When C on O's site next to Ti on Hf's site in monoclinic HfO2 (P21/c) (charge -1, spin 1/2, on the O site with 4 Hf at a mean 2.20 Å, about C1 symmetry, nucleus: O with 3 Hf at 2.11 to 2.18 Å and 1 Ti at 2.31 Å, 2.55 Å from the atom with the most spin) is calculated with PBEsol on HSE06 geometries (remark: this charge is never the stable one), the isotropic ¹⁷O hyperfine coupling a is -22.5 MHz, the axial ¹⁷O hyperfine coupling b (A∥ = a + 2b) is -10.9 MHz, the quadrupole coupling eQVzz/h of ¹⁷O is -1.41 MHz and the net spin on the atom (in its Voronoi cell) is 0.071 electrons. When an Y–F defect pair (Y_Zr–F_O) in zirconium orthosilicate (ZrSiO4) (I41/amd, tetragonal) (charge +1, spin 1/2, about C1 symmetry, nucleus: O with 1 Si at 1.67 Å, 1 Zr at 2.20 Å and 1 Y at 2.62 Å, with the most spin) is calculated with HSE06, the isotropic ¹⁷O hyperfine coupling a is -53.3 MHz, the axial ¹⁷O hyperfine coupling b (A∥ = a + 2b) is -89.8 MHz, the quadrupole coupling eQVzz/h of ¹⁷O is -9.67 MHz, the field-gradient asymmetry η is 0.75, the net spin on the atom (in its Voronoi cell) is 0.569 electrons and the net s spin on the atom (in its PAW sphere) is 0.011 electrons. We ran r²SCAN on HSE06 geometries on a Ta–Al defect pair (Ta_Zr–Al_Zr) in m-zirconium oxide (charge -1, spin 1/2, about C1 symmetry, nucleus: O with 1 Ta at 2.02 Å and 2 Zr at 2.12 to 2.14 Å, 2.02 Å from the atom with the most spin) (remark: in a test radical the isotropic part was over 25% off the all-electron value) and found that its isotropic ¹⁷O hyperfine coupling a is 0.02 MHz and its axial ¹⁷O hyperfine coupling b (A∥ = a + 2b) is -2.33 MHz. When C on O's site next to Sc on Hf's site in HfZrO4 (Pc) (polar orthorhombic phase, Hf and Zr in alternate (001) planes, charge 0, spin 1/2, on the O site with 2 Hf and 1 Zr at a mean 2.11 Å, about C1 symmetry, nucleus: O with 2 Hf at 2.13 to 2.18 Å and 2 Zr at 2.16 to 2.28 Å, 4.39 Å from the atom with the most spin) is calculated with PBEsol on HSE06 geometries (remark: this charge is never the stable one), the isotropic ¹⁷O hyperfine coupling a is -8.53 MHz, the axial ¹⁷O hyperfine coupling b (A∥ = a + 2b) is -3.55 MHz, the quadrupole coupling eQVzz/h of ¹⁷O is -1.23 MHz and the net spin on the atom (in its Voronoi cell) is 0.022 electrons. When vanadium on the Hf site in hafnon (hafnium orthosilicate) (charge -1, spin 1, about Cs symmetry, nucleus: O with 1 Si at 1.62 Å, 1 V at 2.10 Å and 1 Hf at 2.22 Å, 2.1 Å from the atom with the most spin, mean of 2 alike) is calculated with DD-PBE0 on HSE06 geometries, the isotropic ¹⁷O hyperfine coupling a is 3.25 MHz, the axial ¹⁷O hyperfine coupling b (A∥ = a + 2b) is -0.91 MHz and the net spin on the atom (in its Voronoi cell) is 0.010 electrons. We ran HSE06 on a F–Al defect pair (F_O–Al_Ti) in tetragonal strontium titanium oxide (charge +1, spin 1/2, on the O site with 4 Sr and 2 Ti at a mean 2.49 Å, about C1 symmetry, nucleus: O with 2 Ti at 1.93 to 1.99 Å and 2 Sr at 2.65 to 2.66 Å, 2.83 Å from the atom with the most spin) (remark: some of the distortion may be the host's own) and found that its isotropic ¹⁷O hyperfine coupling a is -5.51 MHz, its axial ¹⁷O hyperfine coupling b (A∥ = a + 2b) is -5.07 MHz, its quadrupole coupling eQVzz/h of ¹⁷O is -1.30 MHz, its field-gradient asymmetry η is 0.75, its net spin on the atom (in its Voronoi cell) is 0.029 electrons and its net s spin on the atom (in its PAW sphere) is 0.001 electrons. We ran HSE06 on Cr on the Al site (Cr_Al) in alpha-aluminium oxide (R-3c, rhombohedral) (charge +1, spin 1, about C1 symmetry, nucleus: O with 1 Cr at 1.87 Å and 3 Al at 1.88 to 2.01 Å, 1.87 Å from the atom with the most spin) and found that its isotropic ¹⁷O hyperfine coupling a is 2.39 MHz, its axial ¹⁷O hyperfine coupling b (A∥ = a + 2b) is 2.45 MHz, its quadrupole coupling eQVzz/h of ¹⁷O is -2.93 MHz, its field-gradient asymmetry η is 0.72, its net spin on the atom (in its Voronoi cell) is 0.021 electrons and its net s spin on the atom (in its PAW sphere) is -0.001 electrons. When an O–Al defect pair (O_i–Al_La) in hexagonal lanthanum(III) oxide (P-3m1, trigonal) (charge +1, spin 1/2, about C1 symmetry, nucleus: O with 1 O at 1.34 Å and 5 La at 2.69 to 3.00 Å, 1.34 Å from the atom with the most spin) is calculated with HSE06, the isotropic ¹⁷O hyperfine coupling a is -28.1 MHz, the axial ¹⁷O hyperfine coupling b (A∥ = a + 2b) is -53.6 MHz, the quadrupole coupling eQVzz/h of ¹⁷O is -15.2 MHz, the field-gradient asymmetry η is 0.71, the net spin on the atom (in its Voronoi cell) is 0.294 electrons and the net s spin on the atom (in its PAW sphere) is 0.005 electrons. When Au on Mg's site in MgO (Fm-3m) (charge +2, spin 1/2, about D4h symmetry, nucleus: O with 5 Mg at 2.08 to 2.13 Å and 1 Au at 2.21 Å, 2.21 Å from the atom with the most spin, mean of 2 alike) is calculated with PBEsol on HSE06 geometries, the isotropic ¹⁷O hyperfine coupling a is -64.4 MHz, the axial ¹⁷O hyperfine coupling b (A∥ = a + 2b) is -36.5 MHz, the quadrupole coupling eQVzz/h of ¹⁷O is -4.88 MHz and the net spin on the atom (in its Voronoi cell) is 0.226 electrons. We ran HSE06 on Zn on the Ti site (Zn_Ti) in rutile titania (P42/mnm, tetragonal) (charge -1, spin 1/2, about Cs symmetry, nucleus: O with 2 Ti at 2.09 Å and 1 Zn at 2.11 Å, with the most spin) (remark: this charge is never the stable one) and found that its isotropic ¹⁷O hyperfine coupling a is -50.7 MHz, its axial ¹⁷O hyperfine coupling b (A∥ = a + 2b) is -131 MHz, its quadrupole coupling eQVzz/h of ¹⁷O is -14.5 MHz, its field-gradient asymmetry η is 0.16, its net spin on the atom (in its Voronoi cell) is 0.895 electrons and its net s spin on the atom (in its PAW sphere) is 0.013 electrons. We ran DD-PBE0 on HSE06 geometries on a N–Hf defect pair (N_O–Hf_Si) in low quartz (silicon dioxide) (charge +1, spin 1, about C1 symmetry, nucleus: O with 2 Si at 1.59 to 1.62 Å, 2.72 Å from the atom with the most spin) and found that its isotropic ¹⁷O hyperfine coupling a is -1.33 MHz, its axial ¹⁷O hyperfine coupling b (A∥ = a + 2b) is -2.29 MHz, its quadrupole coupling eQVzz/h of ¹⁷O is -5.38 MHz and its net spin on the atom (in its Voronoi cell) is 0.025 electrons. We ran r²SCAN on HSE06 geometries on a vacancy–As defect pair (V_O–As_Ge) in rutile germanium oxide (charge 0, spin 1/2, about Cs symmetry, nucleus: O with 1 As at 1.90 Å and 2 Ge at 1.90 to 1.95 Å, 4.38 Å from the atom with the most spin) (remark: this charge is never the stable one; in a test radical the isotropic part was over 25% off the all-electron value) and found that its isotropic ¹⁷O hyperfine coupling a is -17.6 MHz and its axial ¹⁷O hyperfine coupling b (A∥ = a + 2b) is -2.96 MHz. We ran HSE06 on a vacancy–Ca defect pair (V_O–Ca_Ga) in monoclinic gallia (charge +2, spin 1/2, on the Ga site with 4 O at a mean 1.84 Å and the O site with 3 Ga at a mean 1.91 Å, about C1 symmetry, nucleus: O with 3 Ga at 1.86 to 1.90 Å, 2.89 Å from the atom with the most spin) and found that its isotropic ¹⁷O hyperfine coupling a is -3.52 MHz, its axial ¹⁷O hyperfine coupling b (A∥ = a + 2b) is -5.13 MHz, its quadrupole coupling eQVzz/h of ¹⁷O is 5.88 MHz, its field-gradient asymmetry η is 0.35, its net spin on the atom (in its Voronoi cell) is 0.026 electrons and its net s spin on the atom (in its PAW sphere) is 0.001 electrons. When an O–N defect pair (O_P–N_P) in gallium(III) phosphide (GaP) (charge 0, spin 1/2, about Cs symmetry, nucleus: O with 3 Ga at 1.98 to 2.00 Å, part of the defect, 3.08 Å from the atom with the most spin) is calculated with HSE06, the isotropic ¹⁷O hyperfine coupling a is -91.4 MHz, the axial ¹⁷O hyperfine coupling b (A∥ = a + 2b) is -5.67 MHz, the quadrupole coupling eQVzz/h of ¹⁷O is 7.02 MHz, the field-gradient asymmetry η is 0.00, the net spin on the atom (in its Voronoi cell) is 0.072 electrons and the net s spin on the atom (in its PAW sphere) is 0.010 electrons. We ran HSE06 on Pd on Zn's site in wurtzite ZnO (P63mc) (charge +1, spin 3/2, about C3v symmetry, nucleus: O with 4 Zn at 1.95 to 1.98 Å, 4.99 Å from the atom with the most spin, mean of 6 alike) and found that its isotropic ¹⁷O hyperfine coupling a is -0.76 MHz, its axial ¹⁷O hyperfine coupling b (A∥ = a + 2b) is -0.53 MHz, its quadrupole coupling eQVzz/h of ¹⁷O is -0.27 MHz, its field-gradient asymmetry η is 0.28, its net spin on the atom (in its Voronoi cell) is 0.008 electrons and its net p spin on the atom (in its PAW sphere) is 0.007 electrons.